Calculated properties

Pt(111)/w-AlN(0001)/Pt(111) capacitor in short circuit, 8 cation planes thick, fcc Pt strained to fit the film, abrupt single-domain model, with 1 N added for each outermost cation at its top interface, polarized away from the top interface, at the interface that the polarization points toward / r2SCAN+rVV10 (remark: not checked against measurements; an electrode reconstructed) / 2D density of Al(film)···Pt(electrode) close contacts: 28.0 per nm² / minimum Al(film)–Pt(electrode) interatomic distance d_min: 2.48 Å / average length of interfacial contacts between Al atoms of the film and Pt atoms of the electrode: 2.75 Å